Simulation summary

At the r²SCAN level, nickel monosilicide (Pmmn, no. 59) (remark: doubtful: it includes the strain energy of another functional's geometry) shows a heat of formation of -0.42 eV atom⁻¹. In experiments on NiSi (Pnma), the formation enthalpy is -20.5 kcal/mol (298 K). At the LDA level, the (110) disodium telluride surface (Fm$\bar{3}$m, no. 225) (7.8 Å film) (remark: doubtful: it includes the strain energy of another functional's geometry) shows an E$_{surf}$ of 0.33 J/m^2. At the GGA-PBE level, the (110) ditantalum pentoxide surface (Cmmm, no. 65) (11.0 Å film) (remark: doubtful: it includes the strain energy of another functional's geometry) shows an E$_{surf}$ of 0.59 J/m^2. According to r²SCAN, PtPdAs$_4$ (P2$_1$/c, no. 14) has a computed band gap of 0.00 eV. According to r²SCAN+D3(BJ), an ultrathin sheet of brucite-type H$_2$ZnO$_2$ (2 layers) has a thickness t measured between outermost atomic centres of 8.523 Å and a mean interlayer d-spacing of 4.544 Å. At the r²SCAN level, an O atom occupying a C lattice site (site 2 of 6) in carborundum (Pm, no. 6) (1 in 12) shows an a of 5.605 Å, a b of 3.142 Å, a lattice parameter c of 7.727 Å, an average distance from the dopant site to its 4 nearest neighbors of 2.218 Å and a relative change in volume per atom of 4.080 %. At the optB88-vdW level, a neutral Sb-on-Ga antisite in Al$_2$GaP$_2$Sb (P3m1, no. 156) (24-atom cell, from the pure elements) (remark: doubtful: it includes the strain energy of another functional's geometry) shows an E$_{form}$ of 2.65 eV. At the GGA-PBEsol level, a Cd atom occupying an In lattice site in GaInPSb (P3m1, no. 156) (1 in 9) shows a mean density of states in a window of roughly ±0.4 eV centred on E$_F$ of 0.188 states/eV per atom.